{"compound": "monoclinic Zn₃IrLa₂", "space_group": "No. 8", "method": "DFT-r2SCAN", "remark": "metallic, and in good metals electrons carry most of the heat", "B/G": 4.40, "longitudinal speed of sound [km/s]": 3.32, "shear-wave speed cs [km/s]": 1.39, "Debye sound velocity vD [km/s]": 1.57, "Debye temperature TD [K]": 168, "minimum lattice thermal conductivity κ_min [W/mK]": 0.44}
{"compound": "trigonal BaCs₃Ge₂Br₉", "space_group": "No. 164", "method": "r²SCAN+rVV10", "average volume per atom [Å³ per atom]": 37.9}
{"compound": "orthorhombic Pt₂BaSi₂", "space_group": "No. 70", "method": "DFT-r2SCAN", "mean Bader atomic volume of barium [Å3]": 26.7, "mean Bader atomic volume of platinum [Å3]": 27.8, "mean Bader atomic volume of silicon [Å3]": 13.6}
{"compound": "Ca4TcN5", "space_group": "I4", "method": "r²SCAN with spin–orbit coupling", "r2SCAN Eg w/ SOC [eV]": 1.28}
{"compound": "rhombohedral Sc₄NiCaO₈", "space_group": "No. 160", "method": "r²SCAN+U shifted to the HSE06 gap", "ordinary index no at 589 nm (E ⊥ c)": 1.98, "refractive index for 589 nm light polarised parallel to the c-axis": 1.95}
{"compound": "monoclinic Pt₂RhCoLa₈", "space_group": "No. 10", "method": "DFT-r2SCAN", "4d-projected electron count per Rh site in the occupied bands": 8.3, "occupied Rh 4d band center relative to the Fermi level [eV]": -2.85, "5d-projected electron count per Pt site in the occupied bands": 8.8, "occupied Pt 5d band center relative to the Fermi level [eV]": -3.94}
{"compound": "monoclinic YbSeO₃F", "space_group": "No. 14", "method": "DFT-r2SCAN", "absolute local spin moment on Yb including SOC [μB]": 0.87, "spin contribution to the total magnetic moment with SOC [μB per formula unit]": 0.92}
{"compound": "tetragonal IrNiTa₂", "space_group": "No. 139", "method": "DFT-r2SCAN", "incompressibility [GPa]": 258}
{"compound": "aeschynite-type WCrYO₆", "method": "r²SCAN+U", "largest spin magnetic moment in an atom-centered sphere [μB]": 2.38, "mean spin-splitting energy over the uppermost 1 eV of the occupied bands [eV]": 0.003, "mean spin splitting ⟨ΔEs⟩ of the empty bands (lowest 1 eV) [eV]": 0.007, "energy of the lowest competing magnetic order relative to the lowest altermagnetic order [meV per magnetic atom]": 0.8}
{"compound": "tetragonal SnFe₇N₂", "space_group": "No. 123", "method": "DFT-HSE06", "calculated band gap Eg [eV]": 0.00}
{"compound": "monoclinic ZnPd₆As₂", "space_group": "No. 12", "method": "DFT-r2SCAN", "ħω_p [eV]": 4.58, "Fermi-surface rms average of vF [×10⁵ m/s]": 5.43, "bulk resistivity × electron mean free path [×10⁻¹⁶ Ω m²]": 13.6, "ωp,min [eV]": 3.99, "highest plasma frequency ωp in any direction [eV]": 4.92, "resistivity–mean free path product along the best axis [×10⁻¹⁶ Ω m²]": 12.3}
{"compound": "Ba4Pd2Si21", "space_group": "Ama2", "method": "DFT-r2SCAN", "shortest Si–Si distance [angstrom]": 2.35, "Pd–Si nearest-neighbor distance [angstrom]": 2.37, "Ba–Si nearest-neighbor distance [angstrom]": 3.27}
{"compound": "monoclinic VNbTa₄", "space_group": "No. 12", "method": "DFT-r2SCAN", "ρλ figure of merit along the worst transport axis [×10⁻¹⁶ Ω m²]": 12.3}
{"compound": "rhombohedral NpLa₃K₄Te₈", "space_group": "No. 166", "method": "r²SCAN+rVV10", "electron DOS effective mass [m_0]": 0.46, "NC (300 K) [cm^-3]": 7.7e+18, "E(next same-spin CB) − E(lowest CB) [eV]": 0.04, "absolute energy difference between the majority- and minority-spin conduction band edges [eV]": 0.13, "hole effective mass [m_0]": 1.2, "effective hole mass for density of states calculations [m_0]": 1.4}
{"compound": "monoclinic Y₆AsTe₃Se₂", "space_group": "No. 12", "method": "r²SCAN+rVV10", "incompressibility [GPa]": 74}
{"compound": "orthorhombic CuFe₃", "space_group": "No. 65", "method": "DFT-r2SCAN", "Fermi-level DOS projected onto Fe 3d orbitals (per eV per Fe atom)": 0.41, "Fermi-level DOS projected onto Cu 3d orbitals (per eV per Cu atom)": 0.14}